First-principles data

compound	system	functional	remark	shortest Si-Ni distance (adsorbate Si, surface Ni) [Å]	shortest H-Ni distance (adsorbate H, surface Ni) [Å]	shortest Cl-Ni distance (adsorbate Cl, surface Ni) [Å]	longest intra-adsorbate Cl-Si bond length [Å]	intra-adsorbate Si–H bond length [Å]
SiHCl3 on δ-Ni2Si(100) in the b < a < c setting, Ni-terminated, precovered with PF3 (2.9 nm⁻²)	lateral cell area: 1.05 nm²	rev-vdW-DF2	the layer rearranges into a higher form than its reference, and a lower one may exist; an adsorbed state may be short-lived; it may split as it lands	2.20	1.50	2.29	2.19	1.83